DFT results

With rSCAN, we obtain for NbRuN<sub>2</sub> (space group P-6) a density of states within about 0.4 eV of the Fermi energy of 0.584 states/eV per atom. Calculations on AgS<sub>4</sub>Cl (space group I4<sub>1</sub>/amd) with PBEsol (remark: doubtful: the cell's symmetry or starting geometry may have kept it from a lower structure) yield a density of states within about 0.4 eV of the Fermi energy of 0.715 states/eV per atom. With r2SCAN, we obtain for CrTi5ZrN7 (space group I4mm) (+2.4% shear strain between [001] and [100]) a density of states within about 0.4 eV of the Fermi energy of 0.395 states/eV per atom, an electron spin polarization in an energy window around E<sub>F</sub> of 1.25 % and a highest spin magnetic moment among all atomic sites of 2.255 Bohr magnetons. Calculations on Sr<sub>5</sub>Al<sub>9</sub> (space group R-3m) (+2% biaxial strain in the (0001) plane) with vdW-DF2 yield a density of states within about 0.4 eV of the Fermi energy of 0.447 states/eV per atom. Calculations on ReMoO<sub>6</sub> (space group P42<sub>1</sub>2) with PBE yield a density of states within about 0.4 eV of the Fermi energy of 0.163 states/eV per atom. With rVV10, we obtain for YAl<sub>2</sub>B<sub>3</sub>N<sub>6</sub> (space group P-6m2) a density of states within about 0.4 eV of the Fermi energy of 0.185 states/eV per atom. Calculations on ZrWN<sub>2</sub> (space group P-6) (-1% biaxial strain in the (10-10) plane) with PBE yield a density of states within about 0.4 eV of the Fermi energy of 0.160 states/eV per atom, a strain energy per atom of 4.183 meV atom⁻¹ and a half-trace of the in-plane stress tensor (compression negative) of -5.575 GPa. Calculations on RuIr2NbO8 (space group Imm2) (+3% shear strain between [100] and [010]) with PBEsol yield a density of states within about 0.4 eV of the Fermi energy of 0.417 states/eV per atom, a strain energy per atom of 0.785 meV atom⁻¹ and a shear stress σ<sub>s</sub> of 0.768 GPa. With r2SCAN, we obtain for PtNiSi<sub>2</sub> (space group Cc) a density of states within about 0.4 eV of the Fermi energy of 0.252 states/eV per atom. With LDA, we obtain for PdAu<sub>4</sub>Cu<sub>3</sub>Sn<sub>4</sub> (space group C2/m) (-1.6% uniaxial strain along [010]) a density of states within about 0.4 eV of the Fermi energy of 0.315 states/eV per atom, a strain energy per atom of 1.974 meV atom⁻¹ and a uniaxial stress σ (positive in tension) of -2.080 GPa. With r2SCAN, we obtain for HfSiCSn (space group P3m1) a density of states within about 0.4 eV of the Fermi energy of 0.451 states/eV per atom. With revPBE, we obtain for Mo<sub>2</sub>WSe<sub>9</sub> (space group P-3m1) a density of states within about 0.4 eV of the Fermi energy of 0.789 states/eV per atom.